Simulation summary

| crystal | symmetry | case | method | remark | result |
|---|---|---|---|---|---|
| ScPd2Sn | P63/mmc | - | DFT-HSE06 | doubtful: it includes the strain energy of another functional's geometry | formation energy -1.0 eV per atom |
| Sr4Pt2Au | R-3m | - | SCAN+rVV10 | doubtful: it includes the strain energy of another functional's geometry | formation energy -0.8 eV per atom |
| CaVF4 | I4_1md | substitutional Br impurity at the F site (next to 1 Ca and 2 V), 1 of 16 replaced | DFT-HSE06 | - | computed largest energy gap near the Fermi level 3.400 eV; computed HOMO-LUMO energy gap ΔEHL 3.400 eV; net μ_spin per cell 12 Bohr magnetons; largest atomic spin magnetic moment 2.479 Bohr magnetons |
| FePt2Ni6(001) surface | C2/m | 7.2-Å-thick slab | DFT-HSE06 | doubtful: the cells may be in different spin or electronic states, so their differences needn't come from the stated change | magnetic moment per atom 1.0 Bohr magnetons per atom |
| L21 MnCo2Al(110) surface | - | 4.0-Å-thick slab | DFT-PBEsol | - | average DOS within approximately ±0.2 eV of the Fermi level 1.419 states/eV per atom; largest atomic spin magnetic moment 2.577 Bohr magnetons |
| Ti4Ni2P3 | Amm2 | neutral Ti vacancy (site 2 of 3), 36-atom cell, from the pure elements | DFT (LDA) | doubtful: it includes the strain energy of another functional's geometry | defect formation enthalpy ΔHf 2.6 eV |
| Mg2CuGa8 | Cmmm | Sn substituting for Ga (site 2 of 3), 1 in 24 | DFT-r2SCAN | - | energy of substitution 0.3 eV |
| Pt5Ni | Cmmm | - | SevenNet-0 (machine-learned potential) | - | V/N 15 Å^3/atom |
| Mn2Ir2Ni5 | C2/m | - | DFT-PBEsol | - | reflectance (589 nm) 71.40 %; optical constant n at 589 nm 3.170; extinction coefficient k at 589 nm 5.191; optical constant n at 193 nm 1.212; extinction coefficient k at 193 nm 1.909 |
| Ti3AlC2 | P63/mmc | Sb substituting for Ti (3-fold site), 1 in 24 | DFT-PBEsol | - | energy of substitution 4.4 eV |
| Ir3RhCo4(11-20) surface | R3m | 4.0-Å-thick slab | DFT-r2SCAN | doubtful | average nearest-neighbour interatomic distance 2.405 Å; geometric slab thickness excluding atomic radii 2.587 Å; shortest interatomic contact 2.158 Å |
| Hf2O | Pnnm | - | DFT-PBEsol | - | V/N 15 Å^3/atom |
| PtNiGa | C2/m | (100) surface, 12.0 Å film | optPBE-vdW | - | WF 5.0 eV |
| In4SiGeO2 | C2 | - | DFT-PBEsol | doubtful: the average over energy may be far from the value at the Fermi level itself, and can even change the other way | average DOS within approximately ±0.4 eV of the Fermi level 0.144 states/eV per atom |
| rhombohedral perovskite LaCuO3 | - | substitutional As impurity at the Cu site, 1 of 8 replaced | DFT-PBEsol | - | average DOS within approximately ±0.4 eV of the Fermi level 0.280 states/eV per atom |
| IrSbTe(001) surface | P2_13 | 6.4-Å-thick slab | DFT (LDA) | - | computed energy gap 0.3 eV |
| FeAsO4(100) surface | Pmn2_1 | 11.6-Å-thick slab | DFT-r2SCAN | not the ground state | largest atomic spin magnetic moment 4.155 Bohr magnetons |
| ZrMoWO8 | Cc | - | SCAN | - | effective mass of electrons 2.02 m₀ |
| Sr2Au5Al5 | Pmmm | substitutional Cu impurity at the Au site (next to 6 Al), 1 of 10 replaced | DFT-PBEsol | - | energy of substitution 0.8 eV |
| AsPTe3 | C2/m | - | r²SCAN+D3(BJ) | - | bulk modulus B 35 GPa |
| Ra2FeTaO6 | Fm-3m | neutral Fe vacancy, simulation box of 40 atoms | r²SCAN+rVV10 | not the ground state; doubtful: the moment doesn't fit the electron count, so bands are partly filled on this k-mesh | net μ_spin per cell 14.29 Bohr magnetons; largest atomic spin magnetic moment 3.807 Bohr magnetons |
| PdPtNiTe6 | P312 | - | DFT-r2SCAN | - | average DOS within approximately ±0.4 eV of the Fermi level 0.448 states/eV per atom; energy of mixing ΔE_mix (reference states: Pd2NiTe6 and Pt2NiTe6, both in space group P-31m) 1.933 meV atom⁻¹ |
| La2Y2Ge2O | I4/mmm | substitutional Cl impurity at the O site, 1 of 5 replaced | DFT-PBEsol | - | energy of substitution 4.5 eV |
| TaNb2O6 | P42/mnm | (001) surface, 17.5 Å film | r²SCAN+D3(BJ) | - | average DOS within approximately ±0.2 eV of the Fermi level 0.335 states/eV per atom |